Calculated properties

orthorhombic VZrAs in Fmmm, no. 69; SCAN+rVV10; density of states within about 0.4 eV of the Fermi level: 0.534 states/eV per atom
cubic Ni4AgNb in F-43m, no. 216; r2SCAN; density of states within about 0.4 eV of the Fermi level: 0.720 states/eV per atom; shear modulus (Hill average): 99.39 GPa; Young's modulus (Hill average): 258.4 GPa; elastic constant C11: 325.1 GPa; elastic constant C12: 160.1 GPa; elastic constant C44: 112.6 GPa
orthorhombic IrTi in Cmmm, no. 65; optB88-vdW; density of states within about 0.4 eV of the Fermi level: 0.824 states/eV per atom
AlB2-type Zn2Sc; LDA; density of states within about 0.4 eV of the Fermi level: 0.716 states/eV per atom
TiNi3 in Fmmm; r2SCAN; density of states within about 0.4 eV of the Fermi level: 0.894 states/eV per atom
orthorhombic AlGa2Sb3 in F222, no. 22; PBEsol; density of states within about 0.4 eV of the Fermi level: 0.397 states/eV per atom
orthorhombic AuCaAs in Amm2, no. 38; HISS; density of states within about 0.4 eV of the Fermi level: 0.153 states/eV per atom
Ir2Rh2Cu in Cm; r2SCAN; density of states within about 0.4 eV of the Fermi level: 1.011 states/eV per atom; highest zone-centre vibration of the computed cell: 222.9 cm⁻¹
BaSr2MgAg2 in I4mm; HISS; density of states within about 0.4 eV of the Fermi level: 0.726 states/eV per atom; energy of mixing from Ba3MgAg2 and Sr3MgAg2 in the P4/mmm structure: 3.935 meV/atom
triclinic PtNiV10 in P-1, no. 2; PBEsol; density of states within about 0.4 eV of the Fermi level: 0.981 states/eV per atom; shear modulus (Hill average): 75.82 GPa; Young's modulus (Hill average): 203.7 GPa; highest zone-centre vibration of the computed cell: 334.2 cm⁻¹; Poisson's ratio (Hill average): 0.343; longitudinal speed of sound in a polycrystal: 6.216 km/s
tetragonal Au4Nb in I4/m, no. 87; WC; density of states within about 0.4 eV of the Fermi level: 0.768 states/eV per atom
hexagonal NbTaN2 in P-6, no. 174, on the lattice of TaWN2; LDA; density of states within about 0.4 eV of the Fermi level: 0.165 states/eV per atom
trigonal Zr3TiSSe7 in P3m1, no. 156; vdW-DF-cx; density of states within about 0.4 eV of the Fermi level: 0.220 states/eV per atom
Y4NbV3Si4 in I-42m, on the lattice of Sc4NbV3Si4; r2SCAN (remark: doubtful: two programs disagree under PBEsol); density of states within about 0.4 eV of the Fermi level: 0.584 states/eV per atom
tetragonal AlZnIr2 in I4/mmm, no. 139; WC; density of states within about 0.4 eV of the Fermi level: 0.324 states/eV per atom
tetragonal FeMnYGe2 in I-4m2, no. 119; PBEsol+SOC; density of states within about 0.4 eV of the Fermi level: 0.731 states/eV per atom; largest orbital moment on one atom, in size: 0.071 μB
rhombohedral Pt2CoTi3Ge3 in R32, no. 155; r2SCAN+rVV10; density of states within about 0.4 eV of the Fermi level: 0.575 states/eV per atom
cubic Sc3GeC in Pm-3m, no. 221; PBEsol; density of states within about 0.4 eV of the Fermi level: 0.439 states/eV per atom; highest zone-centre vibration of the computed cell: 577.2 cm⁻¹
trigonal HgB2Si8N8 in P-3m1, no. 164; PBEsol+D3(BJ); density of states within about 0.4 eV of the Fermi level: 0.464 states/eV per atom
tetragonal Y2AsO2 in I4/mmm, no. 139; PBEsol; density of states within about 0.4 eV of the Fermi level: 0.188 states/eV per atom; highest zone-centre vibration of the computed cell: 633.1 cm⁻¹
monoclinic GaZn2Y3 in C2/m, no. 12; r2SCAN+SOC; density of states within about 0.4 eV of the Fermi level: 0.668 states/eV per atom
tetragonal Zr2As in P4/nmm, no. 129; HSE06; density of states within about 0.4 eV of the Fermi level: 0.460 states/eV per atom
orthorhombic Sn2InPd3 in Cmmm, no. 65; HISS; density of states within about 0.4 eV of the Fermi level: 0.221 states/eV per atom
orthorhombic In3Nb2HfTi6 in Cmmm, no. 65, +2.4% biaxial strain in the (001) plane; HSE12+SOC; density of states within about 0.4 eV of the Fermi level: 0.622 states/eV per atom; energy relative to the unstrained cell: 12.17 meV/atom; mean in-plane stress, positive in tension: 4.251 GPa
orthorhombic MnTa2Ti2 in Fmmm, no. 69; HSE12s; density of states within about 0.4 eV of the Fermi level: 0.662 states/eV per atom
Pt4Pd6LiAu in I4/mmm; r2SCAN; density of states within about 0.4 eV of the Fermi level: 1.244 states/eV per atom
Ta2Nb2W4B3C in Cm; HSE06; density of states within about 0.4 eV of the Fermi level: 0.296 states/eV per atom; energy of mixing from TaNbW2C2 and TaNbW2B2 in the Pm structure: -1.701 meV/atom
tetragonal CuNiRuTi3 in P4mm, no. 99; WC; density of states within about 0.4 eV of the Fermi level: 1.060 states/eV per atom
triclinic SnIr2GeSe8 in P-1, no. 2; rVV10; density of states within about 0.4 eV of the Fermi level: 0.646 states/eV per atom; shear modulus (Hill average): 15.20 GPa; Young's modulus (Hill average): 41.10 GPa; highest zone-centre vibration of the computed cell: 202.3 cm⁻¹; Poisson's ratio (Hill average): 0.352
Ba2MgAgAu4Zn4 in C2/m; vdW-DF3-opt1; density of states within about 0.4 eV of the Fermi level: 0.434 states/eV per atom
Fe2P-type Pt2Ge in P-62m; BEEF-vdW; density of states within about 0.4 eV of the Fermi level: 0.254 states/eV per atom
tetragonal AgIr2Cd2Mg in I4mm, no. 107; revTPSS; density of states within about 0.4 eV of the Fermi level: 0.483 states/eV per atom